DFT results

As impurity occupying Si site 4 in the amorphous Co0.50Si0.50 contact film on Si (sample 2, neighbouring atoms: 4 Co and 1 Si); a tunnelling model on r2SCAN (VASP, unrelaxed); log10(contact resistivity in ohm-cm²) -8.81
S dopant occupying Si site 1 in plane 1 of an amorphous Ti0.50Si0.50 contact to Si (3 Ti and 3 Si nearest neighbors, sample 26); a tunnelling model on r2SCAN (VASP, relaxed); log10(contact resistivity in ohm-cm²) -9.33
Si0.5Ge0.5/amorphous Ti0.50(Si,Ge)0.50 interface (sample 2) with Sb in place of Si at site 1 of layer 4 (neighboring atoms: 1 Ge and 3 Si); a tunnelling model on r2SCAN (VASP, relaxed, spin orbit: False); log10(contact resistivity in ohm-cm²) -9.48
P for Si in the film (site 10, with 7 Ni and 2 Si as neighbours) at a contact of amorphous Ni0.50Si0.50 on Si, sample 3; a tunnelling model on r2SCAN (VASP, relaxed); log10(contact resistivity in ohm-cm²) -8.82